Crystal  Space group  Case  Method  Remark  Result  experimental value
(101) tetragonal ScNiAlN surface  P4/nmm  9.4 Å film  PBEsol  -  surface energy 1.64 J m-2  -
Zr6MnSn2  P-62m  neutral Zr vacancy (13-fold site), 27-atom cell  r²SCAN+SOC  -  density of states within about 0.4 eV of the Fermi energy 0.971 states/eV per atom  -
monoclinic Li3Au8  C2/m  -  PET-OMAD-S (machine-learned potential)  -  heat of formation -0.34 eV atom⁻¹  -
orthorhombic MgPtPdAg  Pmmm  neutral Mg-on-Pt antisite (MgPt), 32-atom cell  r²SCAN  -  average outward movement of the atoms coordinating the defect site 0.024 Å; maximum host-atom displacement 0.139 Å  -
(10-10) hR24-WB3 surface  R-3m  6.0 Å film  SevenNet-0 (machine-learned potential)  -  surface energy 2.82 J m-2  -
Ba2PbB6O12  R-3  neutral B vacancy, 42-atom cell  PBEsol  -  calculated energy gap between occupied and unoccupied states 0.086 eV  -
(11-20) rhombohedral Mg2Au4AgAl surface  R-3m  11.4 Å film  SG4  -  density of states within about 0.2 eV of the Fermi energy 0.323 states/eV per atom  -
LaFeAl11  P-1  neutral Al interstitial, 26-atom cell, from the pure elements  r²SCAN  -  energy of formation 2.53 eV  -
trigonal Ni2In3  P-3m1  -  BEEF-vdW  -  density of states within about 0.4 eV of the Fermi energy 0.346 states/eV per atom  -
(100) monoclinic TaTi2Si3 surface  P2/m  8.4 Å film  PET-OMAD-S (machine-learned potential)  -  surface energy 1.87 J m-2  -
Fe6GaSi  P4/mmm  In substituting for Ga, 1 in 4  SOGGA11  doubtful: it includes the strain energy of another functional's geometry  ΔE_sub 1.33 eV  -
hexagonal Hf2CrB6  P6/mmm  -  PBEsol+DMFT  -  maximum long-time d-shell magnetic moment in the paramagnetic phase 1.366 Bohr magnetons; largest unscreened (instantaneous) d-shell local moment 2.317 Bohr magnetons; mass enhancement m*/m 2.799  -
wurtzite MgTe  -  -  vdW-DF-cx  -  calculated maximum gap around the Fermi energy 2.471 eV; calculated energy gap between occupied and unoccupied states 2.471 eV  band gap 3.49 eV (β, wurtzite, direct)
LuZn2  Imma  (110) surface, 3.7 Å film  HSE06  doubtful: it includes the strain energy of another functional's geometry  surface energy 1.42 J m-2  -
(11-20) hexagonal HNiOCl surface  P63mc  6.6 Å film  PBEsol  -  E_vac − E_VBM 6.03 eV  -
(001) orthorhombic RbInPo surface  Cmcm  11.0 Å film  r²SCAN  -  conduction band minimum below the vacuum level 2.76 eV  -